DFT results

amorphous MoO3 with 4.1 OH per nm² (a model of molybdenum's native oxide), reaction Ru(tmm)(CO)3 → Ru(tmm)(CO)2* + CO (Ru(tmm)(CO)3 = tricarbonyl(trimethylenemethane)ruthenium), 1.46 nm² cell, gas at 10 Pa by transition-state theory on rev-vdW-DF2//r2SCAN+rVV10 (remark: this method missed its lab check on sticking probabilities; a lower path may exist; its electronic state is in doubt; may be too low, as electrons probably enter the slab's coarsely sampled conduction band; one patch of a glass that a learned potential made; with estimated vibrations) -> common logarithm of the forward reaction rate coefficient (per second, from the adsorbed state) at 250 °C -4.4
Cu at the Ir/TiN coincidence phase boundary with (111) planes facing each other and N-terminated TiN, solute coverage 1 atom per 1.02 nm², 16:13 coincidence cell, 13.9° rotation, TiN strained 0.8% and 0.8% by r²SCAN (remark: not checked against measurements; an idealized interface, with no sites tried inside the TiN) -> minimum segregation energy over all sites, relative to a substitutional site in bulk Ir (negative if bound) -0.92 eV
lanthanum-doped HfO2, monoclinic P21/c polymorph, 6.25% cation-site substitution, 1.56% of O sites vacant as compensation, polar-phase (001) in-plane lattice, ε∥ = -1%, this phase in its lowest-energy epitaxial orientation, single quasirandom Hf30La2O63 supercell by HSE06 on r2SCAN+rVV10 geometries (remark: not checked against measurements) -> calculated E_gap (counting any defect levels) 5.19 eV
TiCl4 on fluorinated r-SnO2(110) with terminal and bridging F densities of 4.7 and 4.7 nm⁻², molecular adsorption, coverage 0.78 nm⁻² by rev-vdW-DF2//r2SCAN+rVV10 (remark: not checked against measurements; the gap nearly closes, so it's sensitive to the cell and method; depends on the slab's thickness) -> adsorption energy (negative if bound) -0.31 eV